Simulation summary

Formula	Space group	System	Method	Remark	Result
Si(111) with one H bonded to every outermost Si atom	-	etch step (*Si)SiH2F → *SiH + SiHF(g) (SiHF leaving), 1.15 nm² cell	HSE06-D3(BJ)//r2SCAN+rVV10	r2SCAN+rVV10 missed its lab check on desorption	reaction energy including product desorption 2.59 eV
O-O dimer formed by self-trapped holes (peroxide, defect charge +2) in an amorphous oxide with cation ratio In:Ga:Zn = 2:1:1	-	on atoms within a few Å of an O site at the top of the valence band, originally bonded to Ga at 1.88 Å, Zn at 1.88 Å, Zn at 1.91 Å, Fermi level at the conduction band minimum, against the perfect film	HISS	a learned potential made the glass; not checked against measurements, and a related check on crystals missed; one site in one model	E^f (q = +2) 3.99 eV
In-Ga-O in the amorphous phase (In:Ga at. ratio 3:1)	-	O atom (bonded to 4 In; 2.48 Å from the defect) at an O vacancy (charge +2; the missing O was bonded to 4 In; nearest metals In at 2.0 Å, In at 2.2 Å, In at 2.3 Å, In at 3.0 Å and Ga at 3.2 Å)	r2SCAN meta-GGA	such values missed their lab check; a learned potential made the glass	¹⁷O quadrupolar coupling constant C_Q -2.92 MHz; electric-field-gradient (EFG) asymmetry η 0.38
gaseous ZrCpF	-	name: (cyclopentadienyl)fluorozirconium	B2GP-PLYP-D3(BJ)//ωB97X-D3(BJ)	not checked against measurements	vertical IE 6.14 eV; adiabatic ionization potential 6.09 eV; vertical electron affinity (VEA) 0.45 eV
wurtzite CoO(0001) with 5.7 bridging OH per nm² (a model of cobalt's native oxide)	-	reaction Hf(NEtMe)4 → Hf(NEtMe)3* + NEtMe* (with further changes of bonds; Hf(NEtMe)4 = tetrakis(ethylmethylamido)hafnium), 1.40 nm² cell, gas at 10 Pa	transition-state theory on optB88-vdW//r2SCAN+rVV10	r2SCAN+rVV10 missed its lab check on sticking probabilities; a higher saddle may lie on the way; includes a rearrangement of the surface; this method nearly closes the oxide's gap; with estimated vibrations	lg(k/s⁻¹) for the reaction starting from the adsorbed state, 250 °C 9.2
low-cristobalite SiO2(101) with 4.9 single silanol groups per square nanometre	-	reaction B-O-H* + Hf(NMe2)4 → B-O-Hf(NMe2)3* + HNMe2 (next cycle's ligand exchange; following O-H* + BCl3 → O-BCl2* + HCl and then O-BCl2* + H2O → O-BCl(OH)* + HCl and then O-BCl(OH)* + H2O → O-B(OH)2* + HCl; the grafted B is bonded to one O of the surface), 1.63 nm² cell	r2SCAN+rVV10	-	transition-state interatomic distance of the H–N bond made in the reaction 1.38 Å; transition-state interatomic distance of the Hf–O bond made in the reaction 2.51 Å; TS bond length of the O–H bond that is cleaved 1.17 Å; TS bond length of the Hf–N bond that is cleaved 2.15 Å; lower-bound estimate of the transition structure's imaginary frequency 881 1/cm
free pair of neutral sulfur and nickel atoms	-	lowest electronic state found	scalar-relativistic r2SCAN	-	highest occupied molecular orbital (HOMO) energy at r = 1.1 Å -5.43 eV; highest occupied molecular orbital (HOMO) energy at r = 1.2 Å -5.67 eV; highest occupied molecular orbital (HOMO) energy at r = 1.3 Å -5.81 eV; highest occupied molecular orbital (HOMO) energy at r = 1.4 Å -5.88 eV; highest occupied molecular orbital (HOMO) energy at r = 1.5 Å -5.91 eV; highest occupied molecular orbital (HOMO) energy at r = 1.6 Å -5.92 eV
pristine m-ZrO2(-111)	-	ordered monolayer of the thiol C2H6S (R-SH → RS* + H*, R = ethyl, H* on a surface anion), 4.51 molecules per nm², 2 per cell	r2SCAN+rVV10 on rev-vdW-DF2 geometries	not checked against measurements; protons moved, so the layer isn't quite the equation's product	ΔE_rxn per molecule (vs uncoated surface + gas, negative if favourable) -1.35 eV
CHCH(C)O* → CHCHO* + C* on Mo(111)	-	-	harmonic transition-state theory on r2SCAN+rVV10//rev-vdW-DF2	the same calculation in rev-vdW-DF2 missed its lab check on barriers	log10 k_fwd (s⁻¹) at 200 °C 3.4; log10 k_fwd (s⁻¹) at 300 °C 5.1; log10 k_fwd (s⁻¹) at 400 °C 6.4; log10 of the reverse rate constant in s⁻¹ at 300 °C, per site at unit coverages 6.0
clean GaAs(110)	-	reaction PH3(g) → PH2* + H* (dissociative adsorption; PH2 goes to the Ga atom and H to the As atom) at two top atoms that surface each other across a trough (bare Ga and bare As), 1.35 nm² cell	r2SCAN+rVV10	this method missed its lab check on barriers	E_a (relative to the adsorbed state) 0.67 eV; transition-state energy relative to the separated reactants -0.15 eV; E_a,rev 0.13 eV
the aqueous cleavage of the Si-N bond of Si(NHSiH3)2(OH)-NHSiH3 (a cluster model of silicon nitride) by F⁻	-	3 further explicit waters, etchant at 1 mol/L, associative path	ωB97M-V/SMD//B3LYP-D4	this method missed its lab check; ωB97M-V's Si-N barriers are far below those from measured etch rates	Gibbs free energy barrier at 25 °C (largest rise from the reactants or any preceding minimum) 65.1 kJ/mol; log10(k_Eyring/s⁻¹) per bond at 25 °C with 1 mol/L etchant 1.4; common logarithm of the per-bond second-order rate constant k_2 in L mol⁻¹ s⁻¹ (Eyring theory, 25 °C, infinite dilution) 1.4
aqueous cleavage of the Si-O bond of Si(OH)3-OAl(OH)3⁻ (a cluster model of a silicate of Al) by F⁻	-	3 further explicit waters, etchant at 1 mol/L, an alternative to the lowest path found, associative path	LC-ωPBE-D3(BJ)/SMD//B3LYP-D4	this method missed its lab check; continuum solvation is poor at so high a charge; the metal has fewer neighbors than in many solids, so may react far more easily than its film; the metal may hold too few waters; forms with a further bridge, which can be much lower, were left out	Gibbs free energy barrier at 25 °C (largest rise from the reactants or any preceding minimum) 110.4 kJ/mol
rutile-type TiO2 with 1 Ge substituted for Ti per 8 formula units	-	(110) film clamped to the lattice of IrO2, space group Cm, the ideal rutile cell's axes a ≤ b	DFT-LDA	not checked against measurements; for one orientation of the dopants; undoped rutile TiO2 comes out much too soft; includes local shifts around the defects	average a-axis polar displacement of titanium atoms 0.006 Å; average Ti polar off-centering along b 0.006 Å; average Ti polar off-centering along c 0.146 Å
Ga dangling bond back-bonded to three N atoms near the HfO2/GaN(0001) interface	-	0.7 Å into the GaN from interface 1, the Ga face, (0001), of GaN against HfO2	HSE06 hybrid DFT	one site in one model; one charge is only metastable; this method failed its lab check on Si and SiC	thermodynamic charge transition level ε(0/-1) referenced to the GaN valence band maximum 3.30 eV; thermodynamic transition level (0/-1), energy below the conduction band edge of GaN -0.08 eV; (0/-1) charge transition level above the VBM of amorphous HfO2 4.35 eV; E_C − E_t (0/-1, a-HfO2) 1.20 eV
bare (100) face of TiN	-	reaction Si(nPr)(OMe)3 → Si(nPr)(OMe)2* + OMe* (Si(nPr)(OMe)3 = trimethoxy(propyl)silane), 1.16 nm² cell	rev-vdW-DF2//r2SCAN+rVV10	r2SCAN+rVV10 missed its lab check on barriers; crowded by its periodic images	activation energy E_a referenced to the adsorbed state 0.89 eV; transition-state energy relative to the separated reactants -1.04 eV
aqueous acid–base equilibrium [Ti(C6H4O2)(OH)2(H2O)2] ⇌ H⁺ + [Ti(C6H4O2)(OH)3(H2O)]⁻	-	ligand, in any protonation state: catecholate	ωB97M-V/C-PCM//B3LYP-D4 with no outer waters and a literature proton hydration energy	the same calculation in ωB97M-V/SMD missed its lab check	negative base-10 logarithm of the acid dissociation constant at 25 °C 3.3
an extra Mo atom in amorphous Ga2O3	-	charge +4, Fermi level at mid-gap, mean over cells' lowest sites	HSE06 on r2SCAN geometries	not checked against measurements; a learned potential made the glass	solution energy with a gas-phase Mo atom as reference -8.27 eV
SiI3OC(CH3)(CHC(CH3)(O))* → acac* + SiI3* on Co/Si-terminated CoSi(100)	-	acac: acetylacetonate	harmonic transition-state theory on r2SCAN+rVV10//rev-vdW-DF2	the same calculation in rev-vdW-DF2 missed its lab check on barriers; a lower, chelated state may have been missed; only an estimate, as no saddle converged; the slab's lower magnetic state isn't used; further bonds break past the saddle	log10 k_fwd (s⁻¹) at 200 °C 6.4; log10 k_fwd (s⁻¹) at 300 °C 7.8; log10 k_fwd (s⁻¹) at 400 °C 8.7
amorphous InGaZnO4	-	H atom (neighbours Zn at 1.71 Å (which has 4 O), Ga at 1.75 Å (4 O); nearest O at 2.55 and 2.65 Å) at an O vacancy holding two H (charge 0; as two H on metals; the missing O was bonded to 2 Ga and 1 Zn; nearest metals Ga at 1.9 Å, Zn at 2.1 Å, Ga at 2.5 Å, Ga at 3.1 Å and Zn at 3.4 Å)	HSE06 on r2SCAN geometries	such values missed their lab check, which had only other elements; a learned potential made the glass	²H QCC (C_Q) 0.082 MHz; electric-field-gradient (EFG) asymmetry η 0.01
clean Si(001)-2×1, with one Sb atom in the nearest like top site that isn't bonded to the site	-	reaction PH3(g) → PH2* + H* (dissociative adsorption) at the two atoms of one dimer (bare Si and bare Si), 2.36 nm² cell	HSE06-D3(BJ)//r2SCAN+rVV10	r2SCAN+rVV10 missed its lab check on barriers; the adsorbed state is at another site	E_a (relative to the adsorbed state) 0.80 eV
β-Si3N4	P63/m	C on the N site complexed with C on the Si site, charge -1, on the N site with 3 Si at 1.73 to 1.74 Å	r2SCAN meta-GGA	-	avg. Bader charge (2 N sites, 1.9 Å from defect center) -1.86 e; avg. Bader charge (2 Si sites, 2.3 Å from defect center) 3.01 e; N Bader charge (one atom, 2.6 Å from the defect center) -2.20 e; avg. Bader charge (2 Si sites, 3.0 Å from defect center) 3.07 e; avg. Bader charge (2 N sites, 3.1 Å from defect center) -2.32 e; avg. Bader charge (2 N sites, 3.3 Å from defect center) -2.31 e
an antiparallel bilayer of HfSe2 in AbC AcB stacking	-	at +2% biaxial strain, sites lettered from the bottom, anions in capitals	HSE06 on r2SCAN+rVV10 geometries	not checked against measurements	VBM at Γ relative to the vacuum level above -6.247 eV; VBM weight on layer 1 from the bottom 68 %; VBM weight on layer 2 from the bottom 32 %; M-valley conduction band edge E_c relative to the vacuum level on the upper side -4.761 eV; CBM weight on layer 1 from the bottom 23 %; CBM weight on layer 2 from the bottom 77 %
intermediate in the aqueous cleavage of the Si-Cl bond of Si(SiH3)3-Cl (a cluster model of silicon after a halogen's etch) by F⁻	-	3 further explicit waters, etchant at 1 mol/L, associative path; at this point: adduct	ωB97M-V/SMD//B3LYP-D4	-	bond order (Wiberg) of the Si–Cl linkage to the departing fragment 0.24; partial charge on the central Si from IAO population analysis 0.47 e; intrinsic atomic orbital (IAO) charge of the departing chlorine -0.71 e; new-bond Si–F Wiberg index 0.46
clean Ru(0001)	-	reaction TiCl4 → TiCl3* + Cl* at a full inhibitor layer of acetic acid (bound by AcOH → C2H3O2* + ½ H2; 7.6 per nm²), 1.57 nm² cell	optB88-vdW//r2SCAN+rVV10	not checked against measurements; the inhibitors move aside, over an unknown barrier	transition-state energy relative to the separated reactants 1.54 eV; transition-state energy difference between the inhibited and uninhibited surfaces (inhibited − uninhibited, each at its best site) 4.21 eV; ΔE_r for forming the adsorbed products from the non-interacting reactants 0.63 eV